DFT results

DFT-r2SCAN gives oxygen-site fluorine in ZnO (charge +1, C3v symmetry, atom: the defect's F, with 4 Zn as neighbours) an on-site IFC along the stiffest principal axis (rest of the lattice fixed) of 4.50 eV/Å², an on-site force constant along the intermediate principal axis (all other atoms fixed) of 4.43 eV/Å² and a smallest eigenvalue of the on-site force-constant matrix with all other atoms held fixed of 4.15 eV/Å².
RPBE on rescaled rev-vdW-DF2 geometries gives Ru(10-15) (stepped surface) with Cu on one top-plane Ru site (remark: the same calculation in rev-vdW-DF2 missed its lab check on pure metals) a Cu_Ru defect formation energy with chemical potentials from solid Cu and solid Ru of -0.30 eV and an energy change on moving the impurity to this site from an equivalent site 3.9 Å below the surface of -1.08 eV.
r²SCAN on HSE06 geometries gives silicon-site phosphorus in β-Si3N4 (space group P6_3/m) (charge 0, spin 1/2, about C1 symmetry, nucleus: Si with 4 N at 1.73 to 1.79 Å, 2.59 Å from the atom with the most spin) (remark: this charge is never the stable one; the isotropic part lacks core polarization) an isotropic hyperfine constant a(²⁹Si) of -2.55 MHz and an axial component b of the ²⁹Si hyperfine tensor (A∥ = a + 2b) of -8.69 MHz.
DFT-r2SCAN gives (110)-twinned MnP-type NiSi with Ni replaced by S at the twin boundary (1.47 solutes per nm² of boundary) (remark: not checked against measurements) a minimum E_seg with respect to an equivalent bulk NiSi site (negative if bound) of -0.59 eV.
ωB97M-V//ωB97X-D3(BJ) predicts that the gas-phase dissociative electron attachment e⁻ + disilazane → NSi2H6⁻ + H (remark: not checked against measurements) has a thermochemical onset at 0 K of 1.69 eV.
PBEsol on rescaled r²SCAN geometries predicts that a freestanding 0.59 nm (001) film of NbAs (space group I4_1md) (thickness: 4 atomic layers, termination: asymmetric (Nb on top), adsorbate: H (ordered, top side only), coverage: 8.3 atoms/nm²) (remark: this method missed its lab check on elements' work functions) has an average work function of the top and bottom surfaces of 5.13 eV.
ωB97M-V//ωB97X-D3(BJ) predicts that the gas-phase ion-pair formation e⁻ + NbO2 → NbO⁺ + O⁻ + e⁻ (remark: not checked against measurements; unsure, as CCSD(T) disagrees) has a thermochemical onset at 0 K of 11.88 eV.
B2GP-PLYP-D3(BJ)//ωB97X-D3(BJ) gives gaseous CH2FCN (name: fluoroacetonitrile) (remark: not checked against measurements) an adiabatic electron affinity (AEA) with a strongly stretched anion geometry of 0.03 eV and a VDE (pronounced bond lengthening in the anion) of 2.76 eV.
rev-vdW-DF2 predicts that adsorbed CH3C(CH2)NH2 on Co(0001) has a nearest surface Co distance from adsorbate C of 1.99 angstrom, a nearest surface Co distance from adsorbate N of 2.06 angstrom, an internal C-H bond length of the adsorbate of 1.14 angstrom, a maximum C-C bond length within the adsorbate of 1.51 angstrom and an internal C-N bond length of the adsorbate of 1.47 angstrom.
DFT (LDA) predicts that hexagonal wurtzite AlN with a cation-site Hf fraction of 2.08% and an anion-site C fraction of 2.08% (zero stress, one Al47HfCN47 special quasirandom structure (SQS), single-domain) (remark: not checked against measurements) has an elastic stiffness coefficient c11 (Voigt notation) of 388 GPa, an elastic stiffness coefficient c12 (Voigt notation) of 147 GPa, an elastic stiffness coefficient c13 (Voigt notation) of 114 GPa, an elastic stiffness coefficient c33 (Voigt notation) of 355 GPa and an elastic stiffness coefficient c44 (Voigt notation) of 116 GPa.
r²SCAN + spin-orbit coupling + Boltzmann transport with a constant mean free path predicts that La3RuI3 (space group P2_1/m) (r2SCAN-relaxed structure, b < a < c) (remark: the same calculation in r2SCAN missed its lab check; without dispersion, so weakly bound layers or chains may lie too far apart; its Fermi surface is small, so slight doping could change this greatly; it has a gap, or nearly one, in some functional, so may be no metal; so anisotropic that a polycrystal's value can lie far from the mean) has a directional mean of the ordinary Hall coefficient for ωcτ ≪ 1 at 295 K (RH < 0 for electrons) of 402 ×10⁻¹⁰ m³/C.
transition-state theory on optB88-vdW//r²SCAN+rVV10 (no better than guessing on published processes) predicts that the initial uptake of bis(2,4-dimethylpentadienyl)ruthenium with no inhibitor on bare Ru(0001) versus amorphous TiO2 with 4.1 OH per nm² (precursor at 10 Pa) (remark: r2SCAN+rVV10 missed its lab check on sticking probabilities; first steps on ideal surfaces, not a film's selectivity; one patch of a glass that a learned potential made; this approach missed its lab check on selectivity; uptake on Ru(0001) may be too high) has a log10 of the uptake rate ratio of Ru(0001) to TiO2 at 150 °C of 0.6, a log10 of the uptake rate ratio of Ru(0001) to TiO2 at 250 °C of 0.7 and a log10 of the uptake rate ratio of Ru(0001) to TiO2 at 350 °C of 0.5.
ωB97M-V/SMD//B3LYP-D4 predicts that the fourth transition state in the aqueous oxidation of the Si-Si bond of SiHF2-SiH3 (a cluster model of silicon) by HO2⁻ (3 further explicit waters, etchant at 1 mol/L, multistep oxidation; at this point: Si-O forms, Si-Si breaks and O-O breaks) has a Wiberg index of the scissile Si–Si bond to the leaving group of 0.68, a central Si atomic charge (IAO) of 1.44 e and an IAO partial charge of the leaving silicon atom of 0.26 e.
DFT-r2SCAN predicts that the Σ3 asymmetric tilt grain boundary in face-centred cubic iridium that joins an (44-5) plane to an (-2-27) plane about the [1-10] tilt axis (remark: this method missed its lab check) has a GBE of 1.433 J m-2 and an excess volume divided by interface area, δV of 0.23 angstrom.
transition-state theory on ωB97M-V//r²SCAN+rVV10 predicts that the reaction SiH3* → SiH* + H2(g) (elimination from an adsorbed fragment; the group's H leaves with one of its own H atoms) at the two atoms of one dimer (Si-SiH3 and Si-H) on otherwise H-saturated Si(001)(2×1) (surface supercell of 2.36 nm²) (remark: not checked against measurements) has a log10 of k in 1/s for the activated step at a temperature of 400 °C of -2.1, a log10 of k in 1/s for the activated step at a temperature of 600 °C of 1.4, a log10 of k in 1/s for the activated step at a temperature of 800 °C of 3.7 and a log10 of k in 1/s for the activated step at a temperature of 1000 °C of 5.2.
DFT-r2SCAN gives the asymmetric 43.2° grain boundary (5 -8 4)/(-10 -2 1) (Σ35) in fcc Rh an excess volume divided by interface area, δV of 0.33 angstrom and a nearest-neighbor Rh-Rh distance (shortest) of 2.38 angstrom.
r²SCAN+rVV10 gives SnBr4 adsorbed on the clean Cu(111) surface (coverage 1.14 per nm², reacted: split into SnBr2 (on Cu) and 2 × Br (on Cu), 2 Br-Sn bonds opened) a net atomic (Bader) charge on the original adsorbate atoms of -1.15 e and a work function change upon adsorption of -0.21 eV.
PBEsol on HSE06 geometries gives the phosphorus-vacancy pair (P(Si)–V(Si)) in zinc blende SiGe (space group F-43m) (an ordered alloy, charge 0, spin 1/2, about C1 symmetry, nucleus: Si with 4 Ge at 2.40 to 2.49 Å, 5.81 Å from the atom with the most spin) (remark: the ground state is unsure; the isotropic part lacks core polarization) an isotropic hyperfine constant a(²⁹Si) of -20.2 MHz and an axial component b of the ²⁹Si hyperfine tensor (A∥ = a + 2b) of -4.45 MHz.
optB86b-vdW on r²SCAN geometries predicts that vacancy-mediated migration of manganese in TiAlN2 (space group I4_1/amd) (ordered-alloy cell, substitutional defect at N as a complex with a N monovacancy) (remark: not checked against measurements; a lower path may be missing; activation energies built on it missed their lab check) has an Em (3D) of 3.09 eV and a highest saddle-point energy for solute jumps, relative to the most stable solute–vacancy pair of 3.09 eV.
r²SCAN-D4//ωB97X-D3(BJ) predicts that the post-reaction complex of the ligand exchange Al(CH3)2Cl + Si2H6 → AlH(CH3)2 + SiH3SiH2Cl in the gas phase (multiplicity: singlet) (remark: not checked against measurements) has a H(298 K) − ΣH(free reactants, 298 K) of 53.3 kJ mol⁻¹.
scalar-relativistic ωB97M-V predicts that the fluorine–chromium neutral-atom pair in isolation (lowest-energy state found, with respect to the isolated atoms) (remark: not checked against measurements) has an E_int at R = 0.4 Å of 916.9 eV, an E_int at R = 0.45 Å of 653.6 eV, an E_int at R = 0.5 Å of 463.7 eV, an E_int at R = 0.6 Å of 241.7 eV, an E_int at R = 0.7 Å of 133.9 eV and an E_int at R = 0.8 Å of 78.70 eV.
DFT-r2SCAN predicts that an extra Ni atom in hydrogenated amorphous silicon carbonitride (SiCN:H) with 39% H (charge +1, Fermi level at mid-gap, mean over cells' lowest sites) (remark: not checked against measurements; the glass is a bond-switching model; the glass settled further in some cells) has a solution energy with bulk nickel as the reference state of 2.35 eV and a solution energy (atomic Ni reference) of -2.24 eV.
DFT-HSE06 gives an intact O2 molecule in the interstitial space of amorphous In–Ga–Zn oxide (In/Ga/Zn = 1/1/4) (at the edge of a void, settling at charge 0 as a triplet O2 molecule attached by a 2.48 Å O–Zn bond, the remaining O having zero metal coordination) (remark: a learned potential made the glass; not checked against measurements, and a related check on crystals missed; one site in one model) a correlation energy U of 0.19 eV.
transition-state theory on HSE06-D3(BJ)//r²SCAN+rVV10 gives tetrakis(dimethylamido)hafnium adsorbed on a full inhibitor layer of ethanol (bound by EtOH + OH* → C2H5O* + H2O; 5.6 per nm²) on Cu2O(100) with 5.6×10¹⁴ cm⁻² bridging OH (copper native oxide model) (supercell area of 1.43 nm²) (remark: not checked against measurements; with estimated vibrations) a common logarithm of k_des in s⁻¹ for the molecularly adsorbed species leaving intact at 150 °C of 12.7.
ωB97M-V//ωB97X-D3(BJ) predicts that gaseous SeCl⁺ (triplet, cation of: selenium monochloride) (remark: the singlet is spin-contaminated, so the true gap is probably about twice this) has a ΔE_elec(singlet − triplet) of 0.32 eV.
r²SCAN+rVV10 predicts that vacant O site near the boundary between non-crystalline SiO2 and non-crystalline InGaZnO4 (model 2) (1.8 Å into the amorphous SiO2 from interface 1, total charge 0, reaction: Si-Si + NH3 → Si-NH2 + H-Si) (remark: one path at one site in one model; may include a change elsewhere in the stack; more than one step, with one saddle converged; not checked against measurements) has a forward activation energy of 0.49 eV and a reverse reaction barrier of 2.63 eV.
DFT-r2SCAN gives Ca-Hf co-doped wurtzite GaN with 8.33% Ca and 8.33% Hf on the cation sites ((0001) film, εxx = εyy = -2%, single SQS cell (Ga40Ca4Hf4N48)) (remark: not checked against measurements) an a-axis length of 3.204 angstrom and a lattice constant c of 5.311 angstrom.
B2GP-PLYP-D3(BJ)//ωB97X-D3(BJ) predicts that the RhBr + Br⁻ channel of DEA to gaseous RhBr2 (remark: not checked against measurements) has a thermochemical onset at 0 K of -0.81 eV.
DFT-r2SCAN predicts that tetragonal Hf0.5Zr0.5O2 (P42/nmc) whose O sites are 6.25% vacant, uncompensated (fully relaxed, single Hf16Zr16O60 SQS) (remark: not checked against measurements) has an average high-frequency dielectric constant ε∞ of 5.82.
CCSD(T)//ωB97X-D3(BJ) gives the gas-phase dissociative electron attachment e⁻ + InMeI → InI + CH3⁻ (remark: not checked against measurements) a thermochemical onset at 0 K of 0.56 eV.
DD-r²SCAN predicts that interstitial cobalt in monoclinic HfO2 (space group P2_1/c) (total magnetization (μB): 2 for q = +1, 1 for q = 0, metastable minimum for q = 0) (remark: a lower electronic state was found; the host also self-traps holes; such values missed their lab check) has an emission linewidth at 0 K for hole capture by the 0 charge state of 0.45 eV.
RPBE-D3//r²SCAN+rVV10 gives CO adsorbed on hydroxylated bixbyite Y2O3(111), with 3.1 bridging OH per nm² (coverage 0.52 per nm², intact) (remark: not checked against measurements) an E_ads (negative for stable adsorption) of -0.30 eV.